Simulation summary

At the LDA on r2SCAN+rVV10 geometries level, a 180° domain wall on (21-30) in wurtzite-type AlN containing a N vacancy (kinked IDB* (one kink per 2½ cells) advancing by kink motion, +2% biaxial strain in the plane normal to the polar axis, defect charge +1, wall area per defect 82 Å²) (remark: not checked against measurements) shows a clean-wall barrier for an equal wall area of 0.779 eV.